Computed values

Formula & Space group & Case & Functional & Remark & Result \\
\hline
tetragonal ordered CrSe0.25S0.75 & I4/mmm & face: (0 0 1) & r²SCAN+rVV10 & - & mean surface energy of the equilibrium morphology 0.69 J/m²; particle flatness (Wulff model) 1; elongation of the Wulff shape 1.02; 5 nm particle formation energy -0.733 eV atom⁻¹; proportion of the equilibrium crystal habit covered by {001} faces 18 % \\
triclinic Tl4Hf3O12 & P-1 & - & HSE & - & calculated energy gap 2.52 eV \\
monoclinic AcCo2Si2 & P2_1/c & - & r²SCAN & - & E_f -0.58 eV atom⁻¹ \\
rhombohedral Ni15VSi8O32 & R-3m & - & r²SCAN+U & - & maximum local magnetic moment 2.20 μB; μ0M 0.00 T; ferromagnetic stabilization energy relative to the lowest competing magnetic order -1 meV per magnetic atom \\
SnGeTeSe & P63mc & - & HSE & - & calculated energy gap 0.16 eV \\
orthorhombic AgCuSe & Cmcm & - & r²SCAN & - & shear elastic modulus 15 GPa; E 40 GPa \\
triclinic Ba4Mn4MoO3(PO4)(P2O7)3 & P1 & - & r²SCAN+U & - & energy separation to the next conduction band at the CBM 0.53 eV; minimum interband spacing to the next-higher band over near-edge electron states 0.53 eV; energy of the lowest opposite-spin conduction state above the conduction band minimum 0.00 eV; energy separation between the highest and second-highest valence bands at the VBM k-point 0.51 eV; minimum energy spacing between the highest and second-highest valence bands near the band edge 0.50 eV; magnitude of the exchange splitting of the valence band edge 0.00 eV \\
tetragonal Pt4Ge(101) surface & I4/m & - & r²SCAN & - & vacuum work function 5.03 eV \\
tetragonal LiBaAl3N4 & I4/m & - & DD-r²SCANH with spin-orbit coupling & - & calculated energy gap 3.98 eV \\
hR24-WB3 & - & - & GGA-PBEsol & - & mean atomic volume 9.1 Å3/atom \\
orthorhombic BaDyCuSe3 & Cmcm & - & r²SCAN+rVV10 & - & mean atomic volume 25.3 Å3/atom \\
rhombohedral Rb4BP2 & R-3m & - & r²SCAN+rVV10 & the magnetic order is undecided & maximum local magnetic moment 0.04 μB; μ0M 0.04 T; magnitude of the spin polarization at the Fermi level 44 % \\